First-principles data

When a surface Co atom (bonded to 7 Si, and to Ru of the adsorbate; 0.7 Å below the adsorbate-free surface's top heavy atom) beside intact adsorbed RuO4 on adsorbate-free CoSi2(111) cut to expose an intact Si-Co-Si sandwich layer (surface concentration Γ = 0.91 nm⁻²) is calculated with r2SCAN+rVV10 (remark: partly dissociated, with a bond stretched by over 18%; may be in another magnetic state; at best metastable, as a reacted form is lower; a bond of the surface opens), the shortest bond length Co-Si is 2.24 Å, the longest bond length Co-Si is 2.40 Å and the bond length Co-Ru (to the adsorbate) is 2.41 Å.